Computed values

Compound	Space group	System	Method	Remark	Lowest principal value of the elastic dipole tensor for q = -2, EF = E_VBM (positive = expansive) [eV]	Median eigenvalue of Pij for q = -2 and EF = Ev (positive = lattice expansion) [eV]	Elastic dipole tensor, max. principal value (q = -2, EF at VBM, > 0 for expansion) [eV]
Hf1 O2	Pca2₁, no. 29	C replacing O, most stable configuration of each charge state	DD-r²SCAN	not checked against measurements	6.3	15.4	16.6